| Formula | Case | Theory | Remark | Result |
|---|---|---|---|---|
| OH-terminated amorphous SiO2 (4.1 OH nm⁻²) | reaction O-H* + Si(NCO)4 → O-Si(NCO)3* + HNCO at a full inhibitor layer of (dimethylamino)trimethylsilane (bound by SiMe3(NMe2) + H* → SiC3H9* + C2H7N; 2.8 per nm²), 1.45 nm² cell, gas at 10 Pa | transition-state theory on ωB97M-V//r2SCAN+rVV10 | not checked against measurements; one patch of a glass that a learned potential made; the slab has a lower form; with estimated vibrations | log₁₀ of the net reaction rate per surface site (s⁻¹) at 150 °C, side reactions ignored -25.1; log₁₀ of the net reaction rate per surface site (s⁻¹) at 250 °C, side reactions ignored -21.0; log₁₀ of the net reaction rate per surface site (s⁻¹) at 350 °C, side reactions ignored -18.2 |
| pristine (100) surface of TiN | reaction [C4H10O3P]* + Mo(CO)6 → [C4H10O3P]Mo(CO)5* + CO at a full inhibitor layer of butylphosphonic acid (bound by BuPO3H2 → PC4H10O3* + ½ H2; 5.6 per nm²), less one molecule per cell,, 1.78 nm² cell | optB88-vdW//r2SCAN+rVV10 | not checked against measurements; from a constrained structure, not a true saddle | E_TS relative to the separated reactants 3.19 eV |
| bare Cu(110) | MoCl5 adsorbed on a full inhibitor layer of butanethiol (bound by BuSH → C4H9S* + ½ H2; 5.6 per nm²), less one molecule per cell,, 1.08 nm² cell, gas at 10 Pa | transition-state theory on optB88-vdW//r2SCAN+rVV10 | not checked against measurements; it binds more strongly between the inhibitors; the adsorbed precursor is ionized, so this holds only at about one per cell; with estimated vibrations | log10 of the equilibrium fractional coverage by the intact molecule at 400 °C, ignoring reactions -3.2 |
| ruthenium (0001) surface with an ordered (2×2) oxygen adlayer in hcp hollows at 1/4 monolayer coverage | reaction HfCl4 → HfCl3* + Cl* at a full inhibitor layer of (dimethylamino)trimethylsilane (bound by SiMe3(NMe2) → SiC3H9* + C2H6N*; 1.1 per nm²), 1.76 nm² cell, gas at 10 Pa | transition-state theory on r2SCAN+rVV10 | not checked against measurements; the product can fall back, so it assumes a further step that takes 1 s; with estimated vibrations | log₁₀ of the net reaction rate per surface site (s⁻¹) at 150 °C, side reactions ignored -3.0; log₁₀ of the net reaction rate per surface site (s⁻¹) at 250 °C, side reactions ignored -2.3; log₁₀ of the net reaction rate per surface site (s⁻¹) at 350 °C, side reactions ignored -1.9 |
| O-precovered W(110) (θ = 0.5 ML, threefold hollows, 2×1 structure) | reaction C4H9S* → C4H8 + S* + H* at a full inhibitor layer of butanethiol (bound by BuSH → C4H9S* + ½ H2; 5.3 per nm²), 1.70 nm² cell | transition-state theory on r2SCAN+rVV10 | this method missed its lab check on layers' densities and losses; a higher saddle may lie on the way; the loss may only thin the layer; with estimated vibrations | log₁₀ of the net reaction rate per surface site (s⁻¹) at 150 °C, side reactions ignored -7.0; log₁₀ of the net reaction rate per surface site (s⁻¹) at 250 °C, side reactions ignored -3.0; log₁₀ of the net reaction rate per surface site (s⁻¹) at 350 °C, side reactions ignored -0.3; log₁₀ of the net reaction rate per surface site (s⁻¹) at 450 °C, side reactions ignored 1.6 |
| OH-terminated amorphous HfO2 (6.7 OH nm⁻²) | reaction Hf(NMe2)4 → HfC8H24N4(H)* (in which the surface's O-H bond parts, with what it took from the surface in brackets; Hf(NMe2)4 = tetrakis(dimethylamido)hafnium) at a full inhibitor layer of FC6H4NH2 (bound by FC6H4NH2 + OH* → C6H5NF* + H2O; 3.3 per nm²), 1.19 nm² cell, gas at 10 Pa | transition-state theory on rev-vdW-DF2//r2SCAN+rVV10 | not checked against measurements; one patch of a glass that a learned potential made; with estimated vibrations | log10 of the rate constant from the adsorbed state in s⁻¹ at 250 °C 4.6 |
| pristine cubic TaN(100), distorted | reaction HfCp(OMe)3 → C8H13HfO3* + H* (by C-H scission, with the H going to the surface's N; HfCp(OMe)3 = (cyclopentadienyl)trimethoxohafnium), 1.54 nm² cell | rev-vdW-DF2//r2SCAN+rVV10 | not checked against measurements; a structure isn't fully relaxed; its electronic state is in doubt; the ideal slab's distortion is peculiar to this cell | ΔE, separated reactants → adsorbed products, annealed surface -3.26 eV |
| amorphous Al2O3 with 7.2 OH per nm² | reaction [C6H6N]* + GaCl3 → Cl* + [C6H6N]GaCl2 at a full inhibitor layer of aniline (bound by aniline + OH* → C6H6N* + H2O; 4.5 per nm²), 1.11 nm² cell, gas at 10 Pa | transition-state theory on ωB97M-V//r2SCAN+rVV10 | not checked against measurements; an unconfirmed saddle; one patch of a glass that a learned potential made; the slab has a lower form; with estimated vibrations | log10 of the rate constant from the adsorbed state in s⁻¹ at 250 °C -1.4 |